When U2OsC2 [I4/mmm] (biaxially strained by +3.6% in the (001) plane, cell otherwise fixed) is calculated with PET-OMat-S (machine-learned potential), the E_strain is 49.05 meV per atom and the mean biaxial stress (tension positive) is 13.59 GPa.
We ran PET-OMAD-S+D3(BJ) (machine-learned potential) on In4Al3NAs6 [R3m] (biaxially strained by +4.5% in the (0001) plane, cell otherwise fixed) and found that its E_strain is 42.34 meV per atom and its mean biaxial stress (tension positive) is 5.912 GPa.
When Te2Se [P63mc] (-1.5% uniaxial strain along [0001]) is calculated with rev-vdW-DF2, the E_strain is 0.699 meV per atom and the uniaxial stress σ (positive in tension) is -0.468 GPa.
We ran MACE-MPA-0 (machine-learned potential) on Sr4In3AuN4 [I4mm] ((001)-plane biaxial strain: +0.75%) and found that its E_strain is 0.742 meV per atom and its mean biaxial stress (tension positive) is 0.752 GPa.
We ran PET-OMat-S (machine-learned potential) on In2AlN2As [P3m1] (-1% biaxial strain in the (0001) plane) and found that its E_strain is 1.445 meV per atom and its mean biaxial stress (tension positive) is -1.304 GPa.
We ran r²SCAN on InAlO3 [R3c] ((10-10)-plane biaxial strain: -1%) and found that its E_strain is 2.200 meV per atom and its mean biaxial stress (tension positive) is -3.496 GPa.
We ran PET-OMAD-S (machine-learned potential) on WAs [Cmcm] ((001)-plane biaxial strain: +1.5%) and found that its E_strain is 6.180 meV per atom and its mean biaxial stress (tension positive) is 3.839 GPa.
When Pb3Sn3S4Se2 [P3m1] (-3% [11-20] uniaxial strain) is calculated with MACE-MPA-0 (machine-learned potential), the E_strain is 3.212 meV per atom and the uniaxial stress σ (positive in tension) is -1.242 GPa.
When BaOsGeO6 [P312] (+1.2% shear strain between [1-100] and [11-20]) is calculated with PET-MAD-S 1.6 (machine-learned potential), the E_strain is 0.235 meV per atom and the shear stress is 0.432 GPa.
We ran MACE-MPA-0 (machine-learned potential) on YUO4 [P4/mmm] ((001)-plane biaxial strain: +0.8%) and found that its E_strain is 2.323 meV per atom and its mean biaxial stress (tension positive) is 3.567 GPa.
We ran SevenNet-0 (machine-learned potential) on 21H-carborundum ((0001)-plane biaxial strain: +1%) and found that its E_strain is 3.079 meV per atom and its mean biaxial stress (tension positive) is 4.625 GPa.
When Cr8Ru [I4/mmm] ((001)-plane biaxial strain: +3%) is calculated with MACE-MPA-0 (machine-learned potential), the E_strain is 28.74 meV per atom and the mean biaxial stress (tension positive) is 12.18 GPa.
When niobium diphosphide (NbP2) [C2/m] ((001)-plane biaxial strain: +3%) is calculated with PBEsol, the E_strain is 24.82 meV per atom and the mean biaxial stress (tension positive) is 8.124 GPa.
When CoNiSi2 [Pmc21] (+0.5% biaxial strain in the (001) plane) is calculated with PET-OMat-S (machine-learned potential), the E_strain is 0.483 meV per atom and the mean biaxial stress (tension positive) is 1.297 GPa.
When CsMg4SbAs2 [P4/mmm] (+2% biaxial strain in the (100) plane) is calculated with PET-OMat-S (machine-learned potential), the E_strain is 3.740 meV per atom and the mean biaxial stress (tension positive) is 0.988 GPa.
When Ag4WO5 [I4/m] ((001)-plane biaxial strain: -2%) is calculated with PET-OMat-S (machine-learned potential), the E_strain is 3.083 meV per atom and the mean biaxial stress (tension positive) is -1.769 GPa.
We ran PBEsol on Pb3Si3N8 [P-6] (+0.8% biaxial strain in the (0001) plane) and found that its E_strain is 1.098 meV per atom and its mean biaxial stress (tension positive) is 1.779 GPa.
When Pb2CdSn2S5 [R-3m] (biaxially strained by +1% in the (0001) plane, cell otherwise fixed) is calculated with PBEsol, the E_strain is 1.560 meV per atom and the mean biaxial stress (tension positive) is 1.412 GPa.
When Fe2PtNi3 [P4/mmm] (biaxially strained by -2.4% in the (001) plane, cell otherwise fixed) is calculated with PET-OMat-S (machine-learned potential), the E_strain is 19.67 meV per atom and the mean biaxial stress (tension positive) is -11.53 GPa.
When Ru4CoAu4 [I4/mmm] (-2.4% biaxial strain in the (100) plane) is calculated with PET-OMat-S (machine-learned potential), the E_strain is 13.65 meV per atom and the mean biaxial stress (tension positive) is -5.629 GPa.
We ran PBEsol on ferroelectric perovskite cadmium metatitanate [Pna2_1] ((010)-plane biaxial strain: -0.75%) and found that its E_strain is 1.150 meV per atom and its mean biaxial stress (tension positive) is -2.084 GPa.
We ran PET-OMat-S (machine-learned potential) on MgCd3O4 [Pmmm] (+3% biaxial strain in the (001) plane, other dimensions held) and found that its E_strain is 19.05 meV per atom and its mean biaxial stress (tension positive) is 7.519 GPa.
We ran PBEsol on CdGa4Sb4Se [R3m] ((0001)-plane biaxial strain: -1.6%) and found that its E_strain is 5.586 meV per atom and its mean biaxial stress (tension positive) is -1.895 GPa.
We ran r²SCAN on ordered InP0.8Sb0.2 [I-4m2] (+0.75% [001] uniaxial strain) and found that its E_strain is 0.273 meV per atom and its uniaxial stress σ (positive in tension) is 0.410 GPa.
When In2PbFeCl6 [R-3] (-1.6% [11-20] uniaxial strain) is calculated with MACE-MPA-0 (machine-learned potential), the E_strain is 0.384 meV per atom and the uniaxial stress σ (positive in tension) is -0.252 GPa.
When ordered Ga0.8Al0.2Sb [Cm] ((11-20)-plane biaxial strain: -1.6%) is calculated with r²SCAN, the E_strain is 5.730 meV per atom and the mean biaxial stress (tension positive) is -1.958 GPa.
We ran PBEsol on Ta3Nb2VAs3P3 [C2] (+4.5% [001] uniaxial strain) and found that its E_strain is 29.23 meV per atom and its uniaxial stress σ (positive in tension) is 12.65 GPa.
When InGa5P2As4 [Pm] (biaxially strained by +2.4% in the (001) plane, cell otherwise fixed) is calculated with GFN1-xTB (tight binding), the E_strain is 11.85 meV per atom and the mean biaxial stress (tension positive) is 3.171 GPa.
When zinc-blende beryllium telluride (+4.5% [110]/[001] shear strain) is calculated with LDA, the E_strain is 7.185 meV per atom and the shear stress is 2.368 GPa.
We ran PET-OMAD-S (machine-learned potential) on A15 trivanadium silicide [Pm-3n] (-0.75% [111] uniaxial strain) and found that its E_strain is 0.459 meV per atom and its uniaxial stress σ (positive in tension) is -1.576 GPa.
When zirconium trisulphide (ZrS3) [Cmcm] (+0.5% [001] uniaxial strain) is calculated with r²SCAN+D3(BJ), the E_strain is 0.220 meV per atom and the uniaxial stress σ (positive in tension) is 0.717 GPa.
When orthorhombic tridymite (SiO2) [C2221] (-2% uniaxial strain along [100]) is calculated with non-SCC DFTB (tight binding), the E_strain is 0.787 meV per atom and the uniaxial stress σ (positive in tension) is -0.916 GPa.